Computed values

α-quartz SiO2(10-10) with 7.6 vicinal silanols per nm², band of the Si-O stretch of OH bonded to Si (one mode per cell) at the reacting site before the step O-H* + SiMe3(NMe2) → O-SiMe3* + HNMe2, 1.3 nm² cell / HSE06-D3(BJ) / mean length of the stretching bonds: 1.633 Å
otherwise H-covered Si(110), band of the Si-Si stretch of SiH3 bonded to Si (mixed with the Ge-Si stretch of SiH2 bonded to Ge and Si; one mode per cell) at the reacting site after the step Si2H6(g) → Si2H5* + H* (at two bonded surface atoms (bare Si and bare Ge)), 1.3 nm² cell / rev-vdW-DF2 (remark: the product may have lower forms) / mean length of the stretching bonds: 2.351 Å
β-Si3N4(0001) with 6.0 NH2 and 6.0 NH per nm², band of the N-H stretch of hydrogen-bonded NH bonded to two Si (one mode per cell) at the reacting site after the step N-H* + B2H6 → N-B2H5* + H2, 1.5 nm² cell / rev-vdW-DF2 (remark: the product may have lower forms) / mean length of the stretching bonds: 1.037 Å
bare Ru(0001), band of the antisymmetric Ru-B stretch of B bonded to three Ru (mixed with the antisymmetric stretch of H bonded to B and Ru; the higher in wavenumber of 2 such; one mode per cell) at the reacting site after the step BH3 → BH2* + H*, 1.0 nm² cell / DFT-PBEsol (remark: the product may have lower forms) / mean length of the stretching bonds: 2.061 Å
α-Al₂O₃(0001) (hydroxylated, bridging OH: 15.3 nm⁻²), band of the O-H stretch of hydrogen-bonded OH bonded to three Al (one mode per cell) at the reacting site after the step O-SiMe3* + Al2Me6 → O-Al2Me5* + SiMe4 (earlier: SiMe3(NMe2) binds at O-H and loses NMe2 as HNMe2), A_cell = 1.4 nm² / rev-vdW-DF2 (remark: the product may have lower forms) / mean length of the stretching bonds: 1.010 Å
aminated monoclinic HfO2(001), with 3.8 bridging NH2 and 3.8 bridging OH per nm², band of the symmetric Si-C stretch of CH3 bonded to Si (one mode per cell) at the reacting site after the step N-H* + SiMe3(NMe2) → N-SiMe3* + HNMe2, 1.1 nm² cell / r2SCAN+rVV10 (remark: the product may have lower forms) / mean length of the stretching bonds: 1.871 Å / Cartesian force constant between the bond's two atoms (along the bond): 14.5 eV/Å²